{"formula": "isolated TiO2(112) slab of 6 cation layers cleaved from bulk anatase (I41/amd)", "case": "NH substituted for O on both faces, 1 per face per 29 Å² cell", "xc": "r²SCAN+rVV10", "remark": "not checked against measurements; sensitive to the arrangement of H; the k-mesh can miss a band edge", "E_vac − E_CBM(bulk) averaged over both faces [eV]": 4.64}
{"formula": "vacuum-separated HfO2 (100) slab containing 6 cation layers and constructed from the monoclinic structure (space group P21/c)", "case": "HCl uptake: 2 per 27 Å² per face", "xc": "HSE06 on r²SCAN+rVV10 geometries", "remark": "not checked against measurements; sensitive to the arrangement of H; the k-mesh can miss a band edge", "E_vac − E_CBM(bulk) averaged over both faces [eV]": 3.73}
{"formula": "polar o-phase (Pca21) Hf0.5Zr0.5O2 (110) film with 4 layers of metal ions and vacuum on both sides", "case": "P ∥ c, alternating Hf/Zr planes, unpassivated", "xc": "r²SCAN+rVV10", "remark": "not checked against measurements; the k-mesh can miss a band edge", "E_vac − E_CBM(bulk) averaged over both faces [eV]": 1.58}
{"formula": "vacuum-separated ZrO2 (111) slab containing 8 cation layers and constructed from the monoclinic structure (space group P21/c)", "case": "clean slab with optimized in-plane lattice vectors, areas as cleaved", "xc": "r²SCAN+rVV10", "remark": "not checked against measurements; the k-mesh can miss a band edge", "E_vac − E_CBM(bulk) averaged over both faces [eV]": 3.08}